We ran r2SCAN on PmTbS3 in #62 and found that its average volume per atom is 22.6 Å³/atom.
We ran r2SCAN+rVV10 on Cs4(SH)2Se in #139 and found that its average volume per atom is 33.4 Å³/atom.
We ran r2SCAN+rVV10 on CsBaTaS4 in P21/m and found that its average volume per atom is 32.3 Å³/atom.
When Na4HgI4 in #87 is calculated with r2SCAN+rVV10, the average volume per atom is 35.9 Å³/atom.
We ran r2SCAN on YBiSn2O7 in #74 and found that its average volume per atom is 13.2 Å³/atom.
We ran r2SCAN+rVV10 on Na3La3ZrTe8 in #166 and found that its average volume per atom is 35.1 Å³/atom.
When Rh2PtCu in #160 is calculated with r2SCAN, the average volume per atom is 13.7 Å³/atom.
We ran r2SCAN+U on TlAg2CrF8 in P2/m and found that its average volume per atom is 15.3 Å³/atom.
We ran r2SCAN on MgPd3Au12 in #123 and found that its average volume per atom is 16.9 Å³/atom.
We ran r2SCAN on VPd5Au2 in I4/mmm and found that its average volume per atom is 15.4 Å³/atom.
When Y2NiRh4B4 in #69 is calculated with r2SCAN, the average volume per atom is 13.0 Å³/atom.
We ran r2SCAN on Sr2UVS6 in #2 and found that its average volume per atom is 23.5 Å³/atom.